Zr2PdZn2 in P4/mbm by OFR2 (remark: doubtful: it includes the strain energy of another functional's geometry) -> formation energy -0.42 eV/atom